[DFT (PBE)] BaCdBiF [P4/nmm, no. 129]: lowest zone-center optical phonon frequency (negative if imaginary) = 22.50 1/cm
[PW91] IrSn₂ [Fm3̄m, no. 225], under 1 GPa pressure: lowest zone-center optical phonon frequency (negative if imaginary) = 143.2 1/cm